First-principles data

[DFT (LDA)] In3GaTe3Se (space group Cm), uniaxial [010] strain of -1.5%: calculated band gap = 0.00 eV